First-principles data

Li₂ScBO₄ (space group I4̄, #82) was studied in SevenNet-0 (machine-learned potential), where its shear modulus (Hill average) equals 37.92 GPa, its Young's modulus (Hill average) equals 99.96 GPa, its elastic constant C11 equals 152.2 GPa, its elastic constant C12 equals 55.29 GPa, its elastic constant C13 equals 77.90 GPa and its elastic constant C33 equals 104.2 GPa.
Nb4RuAlC2 (space group P-6m2) was studied in HSE06, where its volume equals 14.0 Å³ per atom.
Within HSE06, Hf2GaC (space group P63/mmc) is found to have a volume of 16.3 Å³ per atom.
ordered Y₂Mg₀.₅Zn₀.₅ (space group P4/mmm, #123) was studied in SevenNet-0 (machine-learned potential), where its volume equals 27.8 Å³ per atom.
Within PET-MAD-S 1.6+D3(BJ) (machine-learned potential), ordered Mg₀.₅Zn₀.₅BeSe₂ (space group I4̄, #82) is found to have a transverse speed of sound in a polycrystal of 2.833 km/s and an elastic Debye temperature of 344.8 K.
Hf₃CO₂ (space group Immm, #71) was studied in HSE06, where its lowest optical phonon at the zone centre (negative if imaginary) equals 81.80 cm⁻¹.
Within LDA, ordered Ba₀.₅Sr₀.₅BiBS₄ (space group Cm, #8) is found to have a volume of 22.2 Å³ per atom.
KLi₂F₃ (space group I4/mmm, #139) was studied in r2SCAN, where its volume equals 11.4 Å³ per atom.
Within PBEsol, CsInSe₂ (space group I4̄m2, #119) is found to have a hole mass (harmonic mean over directions) of 0.993 m_e, a shear modulus (Hill average) of 16.25 GPa, a Young's modulus (Hill average) of 41.20 GPa, an elastic constant C11 of 63.71 GPa and an elastic constant C12 of 8.66 GPa.
LiNbOsSn (space group F4̄3m, #216) was studied in LDA, where its shear modulus (Hill average) equals 82.18 GPa, its Young's modulus (Hill average) equals 215.7 GPa, its elastic constant C11 equals 263.8 GPa, its elastic constant C12 equals 154.9 GPa and its elastic constant C44 equals 108.3 GPa.
Within PBEsol, Mg₂Cd₄SeSTe₄ (space group C2, #5) is found to have an energy of formation of -0.51 eV per atom.
Within r2SCAN, WV2C2 (space group R-3m) (on the lattice of TiV2C2) is found to have a lowest optical phonon at the zone centre (negative if imaginary) of 164.3 cm⁻¹.
Within PBEsol, BaPd₂Zn (space group R3̄m, #166) (remark: doubtful) is found to have a Drude plasma energy (along c) of 3.315 eV.
Within r2SCAN, AlGa (space group P-6m2) is found to have a density of 4.812 g/cm³, a mean distance to the nearest neighbour of 2.864 Å, a lattice constant a of 2.872 Å, a lattice constant c of 4.670 Å and a mean distance from the Al site to its 12 nearest neighbours of 2.868 Å.
Within r2SCAN+D3(BJ), Lu₃InC₂F₄ (space group Cm, #8) (remark: doubtful: it includes the strain energy of another functional's geometry) is found to have an energy of formation of -2.36 eV per atom.
LaGa₂Ge₂ (space group I4/mmm, #139) was studied in r2SCAN, where its resistivity times mean free path, ρλ (along c) equals 38.98 10⁻¹⁶ Ω m².
Ba₂BiTaO₆ (space group C2/m, #12) ((100)-plane biaxial strain: +3%) was studied in r2SCAN, where its energy relative to the unstrained cell equals 23.51 meV/atom and its mean in-plane stress, positive in tension equals 7.531 GPa.
Within r2SCAN, La2Ni2AlSi (space group P4mm) is found to have a density of states within about 0.2 eV of the Fermi level of 0.581 states/eV per atom.
Within MS-B86bl, Pt₂B (space group I4/mcm, #140) (fixed Co₂B cell) is found to have a density of states within about 0.4 eV of the Fermi level of 0.311 states/eV per atom.
HfWRuC (space group P-6m2) was studied in HSE06, where its volume equals 13.7 Å³ per atom.
Within r2SCAN, VMo5 (space group Cmmm) is found to have a theoretical band gap of 0.00 eV.
Within WC, Li₃Tl (space group Fm3̄m, #225) (+1% biaxial strain in (111), no Poisson relaxation) is found to have a density of states within about 0.2 eV of the Fermi level of 0.396 states/eV per atom and a mean Fermi velocity of 8.383 10⁵ m/s.
SnZrSiGeO₇ (space group P1, #1) was studied in MACE-MPA-0 (machine-learned potential), where its lowest optical phonon at the zone centre (negative if imaginary) equals 62.73 cm⁻¹.
HgCd₅S₂Te₄ (space group P3m1, #156) was studied in r2SCAN, where its energy of formation equals -0.53 eV per atom.